Simulation summary

With r²SCAN, we obtain for interstitial carbon at the commensurate interface between Al₃Sc(111) and the nitrogen-terminated TiN(111) surface (0.87 nm² of interface per solute atom, surface cell ratio 1:4, relative rotation 0°, residual TiN strain -3.4% / -3.4%) (remark: not checked against measurements; an idealized interface, with no sites tried inside the TiN) a segregation energy at the most stable site, relative to an interstitial site in bulk Al₃Sc (negative = favourable) of -0.12 eV.